Within r2SCAN+U, Cr8Hf7ZrF48 (I4/mmm) is found to have a ρ of 4.00 g cm⁻³ and a formation energy with respect to competing phases of 34 meV atom⁻¹.
Ti3Zn (P63/mmc) was studied in r2SCAN, where its ρ equals 5.35 g cm⁻³, its formation energy with respect to competing phases equals 39 meV atom⁻¹, its cohesive energy E_c equals 3.98 eV per atom and its Fermi-level density of states equals 0.57 per eV per atom.